Calculated properties

compound, space group, functional, EFG V_zz (In) [×10²¹ V/m²], indium electric field gradient (EFG) asymmetry parameter, magnitude of the In quadrupole coupling constant [MHz], highest pure quadrupole resonance frequency of indium [MHz], EFG V_zz (Bi) [×10²¹ V/m²], bismuth electric field gradient (EFG) asymmetry parameter
Au2Bi2In, "P63/mmc, hexagonal", r²SCAN+rVV10, 4.84, 0.00, 90.4, 15.1, 10.7, 0.00